B1-phase GaN with Yb occupying 16.7% of cation sites, stress-free, one quasi-random Ga40Yb8N48 cell by LDA (remark: not checked against measurements) => a-axis lattice constant 4.300 Å
CH3Cl* dissociation to CH3* and Cl* on the Mo/N termination of β-Mo2N(001) by harmonic transition-state theory on optB88-vdW//rev-vdW-DF2 (remark: the same calculation in rev-vdW-DF2 missed its lab check on barriers) => base-10 logarithm of the forward reaction rate constant in s⁻¹ at 200 °C 10.2, base-10 logarithm of the forward reaction rate constant in s⁻¹ at 300 °C 10.9, base-10 logarithm of the forward reaction rate constant in s⁻¹ at 400 °C 11.4, base-10 logarithm of the per-site reverse rate constant in s⁻¹ at 300 °C and unit coverages -5.3, log10 of the reactive sticking coefficient at 300 °C 0.0
O interstitial in amorphous In-Ga-Zn-O (In:Ga:Zn = 3:1:1), at a site where it rests at charge 0 as a peroxide ion, with O bonded to Ga at 1.97 Å, In at 2.19 Å, and O bonded to Zn at 2.01 Å, In at 2.20 Å by r2SCAN (remark: a learned potential made the glass; not checked against measurements, and a related check on crystals missed; one site in one model) => (0/−2) thermodynamic transition level above the valence band edge 0.62 eV
the reaction NCCN* → 2 CN* on Rh(111) by r2SCAN+rVV10//rev-vdW-DF2 (remark: the same calculation in rev-vdW-DF2 missed its lab check; the slab's lower magnetic state isn't used) => activation energy from the adsorbed reactant 0.63 eV
wurtzite ZnO with 25% Ca on the cation sublattice, (0001) film at -3% biaxial strain, one quasi-random Zn36Ca12O48 cell by LDA (remark: not checked against measurements) => a-axis lattice constant 3.224 Å, c 5.375 Å
amorphous SiO2 slab bearing 4.1 surface Si-CH3 groups per nm², methoxo(methyl)bis(methylcyclopentadienyl)hafnium adsorbed, 1.45 nm² cell by r2SCAN+rVV10 (remark: one patch of a glass that a learned potential made; the slab may have a lower form) => adsorption-induced change in cell dipole moment, positive with the positive end outward -0.29 e Å, zero-point vibrational energy correction to E_ads 0.02 eV, molar entropy of adsorption (harmonic) at 250 °C and 1 bar -201 J/(mol K)
gaseous SeMe(CF3), name: methyl(trifluoromethyl)selenium by binary-encounter-Bethe (BEB) theory on Hartree-Fock orbitals with an ωB97M-V threshold (remark: not checked against measurements) => peak electron-impact total ionization cross section (TICS) 10.4 Å², incident electron energy at maximum ionization cross section 88 eV
gaseous Ni(CO)3(NH3), name: amminetricarbonylnickel by ωB97M-V without VV10//ωB97X-D3(BJ) (remark: not checked against measurements) => electronic contribution to the mean static polarizability 12.8 Å^3
pre-reaction complex of the gas-phase protolysis IrF6 + N2H4 → Ir(NH2NH)F5 + HF, quartet by PW6B95-D3(BJ)//ωB97X-D3(BJ) (remark: not checked against measurements; strong spin-orbit coupling is left out) => relative enthalpy ΔH at 298 K (isolated reactants taken as zero) -210.0 kJ/mol
GeHfMo (Pnma, orthorhombic), r2SCAN structure, axes b < a < c by r2SCAN+SOC + Boltzmann transport with a constant mean free path (remark: the same calculation in r2SCAN missed its lab check) => apparent carrier concentration from the magnitude of the mean Hall coefficient at 295 K 4.87 ×10²² cm⁻³, μH/λ at 295 K (mean free path λ in nm) 0.510 cm2/V·s
HF-mediated hydrolysis of the Si–Cl bond on halogen-etched silicon in aqueous media (cluster model: Si(SiH3)3–Cl), 3 further explicit waters, etchant at 1 mol/L, associative path by r2SCAN-D4/SMD//B3LYP-D4 (remark: this method missed its lab check) => G(reactant complex) − G(separated reactants) at 25 °C 30.7 kJ/mol, free energy of the adduct intermediate relative to the isolated reactants at 25 °C 32.6 kJ/mol, ΔG‡ of the second TS (Si–Cl scission with H transfer, 25 °C) measured from the separated reactants 32.9 kJ/mol, Gibbs free energy of the product complex relative to the separated reactants at 25 °C 10.9 kJ/mol
1H-TaS2 monolayer, free-standing, with one top-side S point vacancy and one Fe atom by rev-vdW-DF2 (remark: the same calculation in r2SCAN+rVV10 missed its lab check) => binding energy at the most stable site, relative to the free atom (positive = bound) 4.06 eV, ETS − E_free atom for penetration through the sheet -2.29 eV, energy at the most stable site relative to bulk Fe 0.97 eV, saddle-point energy for Fe permeation through the sheet, relative to bulk Fe 2.74 eV, energy of the lowest-energy site referenced to the adatom on the pristine sheet 0.27 eV, energy of the penetration transition state referenced to the adatom on the pristine sheet 2.04 eV